First-principles data

[hybrid DFT (HSE06)] (311)-oriented cubic ZrAuIn surface [F-43m, no. 216], terminated by half a plane of Au over Zr, from the bulk band edges: IP = 3.88 eV
[DFT (r2SCAN)] (102)-oriented tetragonal Rb2In3 surface [I4/mmm, no. 139], terminated by RbIn2 over Rb2In2, from the bulk band edges: IP = 1.94 eV
[r2SCAN+rVV10] (0001)-oriented trigonal Bi4SnTe7 surface [P-3m1, no. 164], terminated by Te over Bi, Te and Sn, from the bulk band edges: IP = 5.07 eV
[hybrid DFT (HSE06)] (11-1)-oriented monoclinic MgB2S4O16 surface [C2/c, no. 15], terminated by O over O, O, S and MgO, from the bulk band edges: IP = 10.86 eV